DFT results

Task: estimate the DFT-HSE06 result for BaRaSr4S6 (space group C2/m).
Answer: theoretical density 4.224 g/cm³, mean NN distance 3.063 Å, unit-cell parameter a 22.81 Å, b 4.372 Å, unit-cell edge length c 7.575 Å and conventional-cell β 109.4 deg

Q: What does DFT-r2SCAN give for Ba4ZnCd (space group P2/m)?
A: The theoretical density is 4.423 g/cm³, the mean NN distance is 3.564 Å, the mean interatomic distance between zinc and its 8 nearest neighbouring atoms is 3.565 Å and the mean interatomic distance between cadmium and its 8 nearest neighbouring atoms is 3.565 Å.

Q: What does DFT-r2SCAN give for Zr4V2C3 (space group P31m)?
A: The theoretical density is 6.193 g/cm³, the mean NN distance is 2.140 Å, the unit-cell parameter a is 5.509 Å, the unit-cell edge length c is 5.129 Å and the mean Zr-site bond distance (CN = 3) is 2.297 Å.

Q: What does DFT-r2SCAN give for Tl4AgBr3I2 (space group C2/m)?
A: The theoretical density is 6.421 g/cm³, the mean NN distance is 3.085 Å, the unit-cell parameter a is 16.50 Å, the b is 4.635 Å, the unit-cell edge length c is 11.56 Å and the conventional-cell β is 123.9 deg.

Q: What does r2SCAN+D3(BJ) give for Au3Ga3SSe5 (space group Cm)?
A: The theoretical density is 6.946 g/cm³, the mean NN distance is 2.409 Å, the unit-cell parameter a is 15.80 Å, the b is 3.740 Å, the unit-cell edge length c is 12.61 Å and the conventional-cell β is 128.0 deg.

Task: estimate the rVV10 result for Pt2SSeTe2 (space group R3m).
Answer: theoretical density 8.819 g/cm³, mean NN distance 2.670 Å, unit-cell parameter a 3.846 Å, unit-cell edge length c 33.36 Å and mean Pt-site bond distance (CN = 6) 2.678 Å

Task: estimate the DFT-r2SCAN result for zinc molybdenum oxide (space group I4_1/a).
Answer: theoretical density 5.549 g/cm³, mean NN distance 1.827 Å, unit-cell parameter a 4.789 Å, unit-cell edge length c 11.76 Å and mean Zn-site bond distance (CN = 8) 2.317 Å
Measurements on ZnMoO4 (P-1) find a density of 4.34 g/cm³.

Q: What does DFT-PBEsol give for Mn2GaSi (space group P4/mmm)?
A: The theoretical density is 7.235 g/cm³, the mean NN distance is 2.486 Å, the unit-cell parameter a is 2.643 Å, the unit-cell edge length c is 6.825 Å and the mean Ga-site bond distance (CN = 14) is 2.743 Å.